Calculated properties

compound; space group; system; functional; remark; electron affinity χ [eV]
Ga2TeSe; R3m; sheet, 3 layers; PBEsol+D3; doubtful; 4.86